With PBEsol, we obtain for in-plane diffusion of the N interstitial within the (113) twin boundary in C54 TiSi₂ (with a the shortest axis and c the longest) (remark: not checked against measurements) a segregation energy of the defect from the TiSi₂ lattice interior (negative = trapped at the boundary) of -1.98 eV.
With harmonic transition-state theory on rev-vdW-DF2, we obtain for the reaction Ni(iPr-amd)2* → Ni(CH3CH(CH3)NC(CH2)NCH(CH3)CH3)(iPr-amd)* + H* on Ni/Si-terminated NiSi(111) precovered with 2.6 H per nm² (1.54 nm² cell, iPr-amd: N,N'-diisopropylacetamidinate) (remark: this method missed its lab check on clean surfaces' barriers; the layer rearranges into a higher form than its reference, and a lower one may exist; the barrier may be far too high, as the path may not begin at the reactant's lowest pose; may be too fast, as any rise to the separated fragments isn't counted) a log10 of the forward rate constant in s⁻¹ at 200 °C of -3.4, a log10 of the forward rate constant in s⁻¹ at 300 °C of -0.6 and a log10 of the forward rate constant in s⁻¹ at 400 °C of 1.4.
Calculations on Al on Zr's site near the interface of amorphous ZrO2 on amorphous Al2O3 (0.7 Å into the amorphous ZrO2 from interface 1, at a site bonded to 7 O) with HSE06 (remark: one site in one model; includes a wider rearrangement of the stack; involves a charge at which the stack's own anions bond to each other; this method missed its lab check; includes rebonding) yield a total mass-weighted displacement, +1/-1 of 15.9 amu^½ Å.
With TASK, we obtain for V_Ga near the SiO₂/(11̄00)-oriented GaN interface (3.4 Å into the GaN from interface 2, at a site bonded to 4 N) (remark: one site in one model; the same calculation in HSE06 missed its lab check) an energy of the 0/-1 transition level relative to the valence-band edge of GaN of 1.01 eV, an energy of the -1/-2 transition level relative to the valence-band edge of GaN of 1.43 eV and an energy of the -2/-3 transition level relative to the valence-band edge of GaN of 2.04 eV.
Calculations on the elementary step CHCHCCH* + * → C₂H₂* + CHC* on Al-terminated NiAl(100) with harmonic transition-state theory on rev-vdW-DF2 (remark: this method missed its lab check on barriers) yield a log10 of the forward rate constant in s⁻¹ at 200 °C of -3.6, a log10 of the forward rate constant in s⁻¹ at 300 °C of -0.6, a log10 of the forward rate constant in s⁻¹ at 400 °C of 1.5 and a log10 k_b (s⁻¹ per site, unit coverages) at 300 °C of 0.0.
With DD-r²SCAN, we obtain for Ni on the Ga site (Ni_{Ga}) in zinc blende gallium phosphide (net spin 2 μB at charge -1 and 1 μB at charge -2) an offset ΔQ of the potential energy curve minima for charge states -1 and -2 of 1.90 amu^½ Å and a maximum displacement of any atom between the q = -1 and q = -2 geometries of 0.13 Å.
With r²SCAN+rVV10, we obtain for a (001) slab in vacuum with 6 cation layers cleaved from bulk α-PbO₂-type GeO₂ (space group Pbcn) (indexed on a 4.3 × 5.3 × 4.8 Å cell, 2×1 cell, with 5 H2O taken up on each face per 46 Å² cell) (remark: not checked against measurements) a mean cation–O bond length for 3-coordinate O at the surface of 1.89 Å, a mean QTAIM charge of surface O with 3 nearest-neighbour cations of -1.30 e, a mean cation–OH bond distance for 1-fold coordinated OH at the surface of 1.86 Å, a ⟨q_Bader⟩ of μ_1-OH at the surface of -0.64 e, a mean cation–OH bond distance for 2-fold coordinated OH at the surface of 1.90 Å and a mean Bader charge q_B of surface OH species shared by 2 metal centres of -0.64 e.
With HISS, we obtain for the Mg–vacancy complex (Mg_{Al}–V_{Al}) in wurtzite aluminum nitride (net spin 3 μB at charge -1 and 2 μB at charge -2) (remark: the spin is unsure; the pair isn't bound at some charges; such values missed their lab check) a PL FWHM (0 K, electron capture, initial charge -1) of 0.56 eV.
With transition-state theory on r²SCAN+rVV10, we obtain for the reaction O-H* + O-GeCl3* → (O)2GeCl2* + HCl (later ligand exchange; following O-H* + GeCl4 → O-GeCl3* + HCl; the grafted Ge is bonded to one O of the surface) on OH-covered a-SiO₂ with 4.1 OH nm⁻² (1.45 nm² cell) (remark: this method missed its lab check on barriers; a higher saddle may lie on the way; one patch of a glass that a learned potential made) a log k (base 10, s⁻¹), 100 °C of -2.8, a log k (base 10, s⁻¹), 200 °C of 0.4, a log k (base 10, s⁻¹), 300 °C of 2.4 and a log k (base 10, s⁻¹), 400 °C of 3.9.
Calculations on an ordered monolayer of the thiol C6H5F9S (R-SH → RS* + ½ H2, R = 1H,1H,2H,2H-perfluorohexyl) on clean TiN(100) surface (2.8 molecules per nm², 1 per cell) with rev-vdW-DF2 (remark: not checked against measurements) yield a grafting energy per molecule from the vapour onto the ungrafted surface (favourable when negative) of -1.61 eV, an area-normalised energy of reaction between the uncoated substrate and the vapour (negative when exothermic) of -4.5 eV/nm² and a work function of the surface without the monolayer of 3.20 eV.
With ωB97M-V//r²SCAN+rVV10, we obtain for XeF₂ adsorbed on amorphous HfO₂ with 6.7 F per nm² (coverage 0.84 per nm², reacted: split into Xe (unbound) and 2 × F (on Hf), 2 Xe-F bonds opened) (remark: not checked against measurements; one small patch, and a learned potential made the glass; the surface is metastable, as it has a lower form; other products may be lower) a reactive adsorption energy from the gas (negative if exothermic) of -2.69 eV.
Calculations on Mn ad-cluster of 5 atoms on Pt(111) (lowest form found, unreacted with the surface) with PBEsol (remark: the same calculation in r2SCAN+rVV10 missed its lab check) yield an E_b/n relative to isolated adatoms (positive = attractive) of 0.00 eV, a detachment energy of one atom to an isolated adatom of 0.04 eV, a cohesive energy per atom of the adsorbed cluster, including its bonding to the surface, vs. free atoms (positive = bound) of 4.37 eV and an energy cost of dividing into two surface-bound clusters with 3 and 2 atoms of 0.12 eV.